compound & case & functional & remark & result \\
\hline
H-covered 4H-SiC(0001) & reaction AlCH3(g) + H* → AlH(CH3)* (insertion in a surface bond) at a surface Si atom, 0.98 nm² cell & ωB97M-V//r2SCAN+rVV10 & not checked against measurements & ΔE$_{ads}$ before reaction (negative if bound) -0.25 eV; reaction energy from separated reactants to product -1.21 eV \\
H-covered Si(110) & reaction Ge2H6(g) + H* → GeH3* + GeH4(g) (exchange with a surface group; the molecule's Ge atom gives one of its own H atoms to the leaving group, and takes the surface's) at a surface Si atom, 1.25 nm² cell & RPBE//r2SCAN+rVV10 & not checked against measurements & ΔE$_{ads}$ before reaction (negative if bound) 0.16 eV; reaction energy ΔE, separated reactants → separated products 0.22 eV; E$_{rxn}$ with the gaseous product still adsorbed, relative to the separated reactants 0.32 eV; E$_{des}$ of the gaseous product -0.10 eV \\